First-principles data

With RPBE, we obtain for a regular Hf-O bond near the interface of amorphous HfO2 on amorphous SiO2 (model 2) (0.9 Å into the amorphous HfO2 from interface 1, total charge 0, reaction: among the atoms of Hf-O + H2, a step that breaks Hf-O and H-H and forms Hf-O, Hf-H, Hf-O and O-H) (remark: one path at one site in one model; may include a change elsewhere in the stack; not checked against measurements) an energy of the initial state relative to the neutral site alone and H2 in the gas of 1.71 eV.